[r2SCAN] amorphous Hf70Y30 oxynitride with 40% N (remark: a learned potential made the glass): static dielectric constant = 23.5
[r2SCAN] a-ZnO–Ga2O3–In2O3 (58.2 mol% ZnO, 21.3 mol% Ga2O3, 20.6 mol% In2O3) (remark: a learned potential made the glass): static dielectric constant = 13.7
[r2SCAN] a-(SnO2)0.764(Al2O3)0.124(ZnO)0.112 (remark: a learned potential made the glass): static dielectric constant = 13.3
[r2SCAN] a-SiO2–CaO (77 mol% SiO2, 23 mol% CaO) (remark: a learned potential made the glass): static dielectric constant = 5.93
[r2SCAN] a-In2O3–Ga2O3–ZnO (61.3 mol% In2O3, 18.9 mol% Ga2O3, 19.8 mol% ZnO) (remark: a learned potential made the glass): static dielectric constant = 15.2
[r2SCAN] amorphous In63Sn30Zn7 oxide (remark: a learned potential made the glass): static dielectric constant = 15.4
[r2SCAN] a-(SnO2)0.418(ZnO)0.341(In2O3)0.099(GeO2)0.143 (remark: a learned potential made the glass): static dielectric constant = 12.9
[r2SCAN] a-Si0.72Y0.28O1.28N0.38 (remark: a learned potential made the glass): static dielectric constant = 9.38
[r2SCAN] amorphous B63Ca37 oxynitride with 24% N (remark: a learned potential made the glass): static dielectric constant = 8.57
[r2SCAN] a-(In2O3)0.344(Ga2O3)0.219(SnO2)0.234(SiO2)0.203 (remark: a learned potential made the glass): static dielectric constant = 12.3
[r2SCAN] amorphous Al39Hf33Zr28 oxynitride with 5% N (remark: a learned potential made the glass): static dielectric constant = 16.7
[r2SCAN] a-(SnO2)0.56(MgO)0.24(WO3)0.2 (remark: a learned potential made the glass): static dielectric constant = 12.6
[r2SCAN] a-Hf0.51La0.29Sc0.2O0.7N0.7 (remark: a learned potential made the glass): static dielectric constant = 24.9
[r2SCAN] a-(Ta2O5)0.6(HfO2)0.16(ZrO2)0.128(TiO2)0.112 (remark: a learned potential made the glass): static dielectric constant = 19.7
[r2SCAN] a-(Ta2O5)0.52(Ga2O3)0.48 (remark: a learned potential made the glass): static dielectric constant = 13.6
[r2SCAN] a-Ge38Te35Se27 (at.%) (remark: a learned potential made the glass): static dielectric constant = 18.3